Simulation summary

With r2SCAN, we obtain for interstitial C solute at the Σ33 ($\bar{2}$ $\bar{1}$3 5)/($\bar{3}$ $\bar{3}$ 2) asymmetric grain boundary of bcc Mo, θ = 33.6° (site ranked 8 of 76 from the most stable by a learned potential, 0.72 solute atoms per nm²) a shortest C-Mo contact of 2.07 Å, a C solute Bader net charge of -1.45 e and a V$_{Vor}$ of solute C of 10.6 Å^3.